DFT results

Task: estimate the r2SCAN+rVV10 result for the (0001) facet of Cs2Ba2SrO4 (space group P-3m1).
Answer: semilocal ionisation energy 1.69 eV and semilocal electron affinity -0.23 eV

Q: What does r2SCAN+rVV10 give for the (100) surface of LiGeSeS (space group P21/c) (atoms: as cut)?
A: The semilocal ionisation energy is 4.52 eV and the semilocal electron affinity is 2.52 eV.

Q: What does r2SCAN+rVV10 give for the (001) facet of BeAu2O4 (space group P4/nmm)?
A: The semilocal ionisation energy is 8.30 eV and the semilocal electron affinity is 6.58 eV.

Task: estimate the r2SCAN+rVV10 result for the (010) surface of Ba12Ga3AlTe2O24 (space group Amm2).
Answer: semilocal ionisation energy 3.22 eV and semilocal electron affinity 0.28 eV

Q: What does r2SCAN give for the (101) facet of CF-type CaAl2O4 (against: GaN) (remark: about 3.9 eV less on a face of like energy)?
A: The semilocal ionisation energy is 7.77 eV and the semilocal electron affinity is 2.30 eV.